| compound | symmetry | case | theory | result |
|---|---|---|---|---|
| Ag3Co3Sn2 | R-3m | - | PBE | near-Fermi-level density of states (DOS, window half-width ≈ 0.2 eV) 0.759 states/eV per atom; spin polarization ratio near the Fermi energy -54.56 %; highest spin magnetic moment among all atomic sites 1.672 μB |
| ZrTi2VC4 | Pmmm | biaxial ε∥ = -3.6%, (001) plane | r2SCAN | near-Fermi-level density of states (DOS, window half-width ≈ 0.2 eV) 0.280 states/eV per atom |